First-principles data

hexagonal Mn3W2Si (#194) was studied in r2SCAN meta-GGA, where its interband imaginary permittivity ε″ at 3 eV equals 22 and its interband imaginary permittivity ε″ at 5 eV equals 13.
Within r2SCAN meta-GGA, tetragonal Co4ScSi2 (#136) is found to have a R(450 nm) of 56 %, a R(550 nm) of 63 %, a R(633 nm) of 62 % and a R(650 nm) of 61 %.